According to RPBE ΔSCF on r2SCAN+rVV10 geometries, a surface Mo atom (bonded to 10 Mo, and to Cl of the adsorbate; level with the adsorbate-free surface's top heavy atom; one of 6 alike) beside reacted PCl3 (split into P (on Mo) and 3 × Cl (on Mo)) on adsorbate-free Mo (110) facet (0.89 nm⁻² coverage) (remark: its lab check passed, but had no case like this; other products may be lower) has a Mo 3d5/2 core-level binding energy relative to E_F (calibrated against one experimental peak) of 227.73 eV and an E_B(Mo 3d5/2) − E_B(substrate Mo 3d5/2) of -0.17 eV.